Computed values

Crystal, Symmetry, Case, Method, Result
N4YZr4, I4/m, -, r2SCAN+rVV10, calculated density 6.76 g/cm^3; signed distance to the hull of all other phases (positive above) 37 meV atom⁻¹; crystal binding energy relative to isolated atoms 7.08 eV per atom; electronic DOS g(E_F) 0.33 per eV per atom
beta-AgGaO2, -, -, HSE06, formation energy from the elements -1.24 eV per atom
sulvanite-type Cu3Se4Ta, -, "temperature: 900, bands: hse06, carriers: electrons, doping: 19", "AMSET without the carriers' screening of phonons (r2SCAN's bands fitted to HSE06's, with spin-orbit coupling)", Fröhlich scattering rate for electrons in the pristine material at 900 K 36.8 per ps; Seebeck coefficient calculated with AMSET at 900 K and an electron concentration of 10¹⁹ cm⁻³ -550 μV/K
SrPbAl4O8, Pm, temperature: 300, "Boltzmann equation in PET-MAD, on a structure that the potential relaxed and DFT didn't", "orientationally averaged κ_ph at room temperature from the BTE with MLIP force constants 1.88 W/(m·K); phonon thermal conductivity in the direction of highest conductivity at room temperature from Boltzmann transport calculations with an ML potential 2.10 W/(m·K); LTC in the most thermally resistive direction at room temperature from the phonon Boltzmann equation with MLIP force constants 1.58 W/(m·K); max-to-min anisotropy ratio of the phonon thermal conductivity at room temperature from BTE calculations with a machine-learned force field 1.33; κ_L,avg (300 K, isotopically pure, BTE, MLIP) 1.88 W/(m·K); MLIP-predicted mean relative line width of the phonon modes at room temperature from the Peierls-Boltzmann equation 3.08 %"
HfN2Sc, P4/mmm, -, r²SCAN, shear modulus G 191 GPa; Young's modulus E 457 GPa
Hg3O, P3121, -, HSE06, calculated minimum direct band gap 1.36 eV
Re2TaTi, R-3m, (0001) surface, r²SCAN, γ_surf 3.51 J/m^2
AsCuGa2S2, I-4m2, -, "HSE06 with spin-orbit coupling where it matters, at 300 K", "m*_DOS,e (HSE06) 0.16 mₑ"